CCSD(T)//ωB97X-D3(BJ) predicts that the gas-phase dissociative electron attachment e⁻ + Se(OH)(OiPr) → Se(OH)⁻ + OiPr (remark: not checked against measurements) has a thermochemical onset at 0 K of 0.83 eV.

rev-vdW-DF2 gives C2H2(ads) on Ir(111) (remark: this method missed its lab check) an adsorbate binding energy (negative = attractive) of -3.06 eV and an energy of formation from CH4(g) and H2(g) of 1.45 eV.

ωB97M-V/SMD//B3LYP-D4 gives the aqueous cleavage of the Ge-O bond of Ge(OH)3-OSiH3 (a cluster model of SiGe's oxide) by acetic acid (3 further explicit waters, etchant at 1 mol/L, associative path) (remark: this method missed its lab check; the change with temperature is unreliable) a free energy of activation ΔG_act (80 °C, max. rise from reactants or any prior minimum) of 64.5 kJ/mol and a log10 of the Eyring rate constant per bond (s⁻¹) at 80 °C and 1 M etchant of 3.3.

r2SCAN+rVV10 predicts that a two-dimensional α-type In2Se3 monolayer (relaxed from a polar start, fourfold metal below and sixfold above) (remark: not checked against measurements; another form is lower than the polar one) has a thickness d (outermost atomic plane to outermost atomic plane) of 6.75 angstrom, a height of the middle anion above the metals' mean of 0.412 Å, an out-of-plane polarization P_2D (positive upward) of -12.06 pC/m and an electrostatic potential offset of the upper vacuum from the lower vacuum of -1.363 V.

PBE0-D3(BJ)//ωB97X-D3(BJ) gives gaseous CuCl(OH) (name: chloro(hydroxo)copper) (remark: not checked against measurements) a vertical IP of 10.67 eV.

ωB97X-D3(BJ) gives the gas-phase reaction MoCl5 + Si(NH2)(OSiH3)3 → Mo(NHSi(OSiH3)3)Cl4 + HCl (second reactant: a molecular model of an amino group on oxide; surface modeled: silicon oxynitride) a d(Mo-Cl) for the reacting bond of reactant 1 of 2.28 angstrom, a Mayer bond order (MBO) of the reactive Mo–Cl bond in the first reactant of 1.13, a Hirshfeld partial charge on the Mo atom of the first reactant of 0.65 e, a r(H-N) for the reacting bond of reactant 2 of 1.01 angstrom and a Mayer bond order of the second reactant's reacting hydrogen–nitrogen bond of 0.93.

LAK on r2SCAN geometries gives N-substituted 3C-SiC (F-43m) at a doping level of 3.0×10²¹ atoms/cm³ (6.25% of C lattice positions) (periodic array of neutral dopants, at the undoped r2SCAN lattice, no spin-orbit coupling) (remark: not checked against measurements) a scattering potential of the dopant for conduction electrons (product of cell volume and r.m.s. matrix element, wave vector change 1.44 Å⁻¹, 0.00 eV from the band edge) of 37 eV Å³.

r2SCAN+rVV10 predicts that a substrate-free Hf0.5Zr0.5O2 film 6 cation layers thick, cut parallel to the (101) plane of the tetragonal P42/nmc crystal (indexed on a 3.6 × 3.6 × 5.2 Å cell, Hf and Zr in alternate planes, bare, doped with 1 Sr for Hf and 1 O vacancy per 45 Å² cell, dopants in the outermost cation layer) (remark: this method missed its lab check; the doped film is only metastable; the doped film is only metastable with the dopants in the middle) has a segregation energy from the film's middle (negative if favorable) of -3.317 eV per Sr.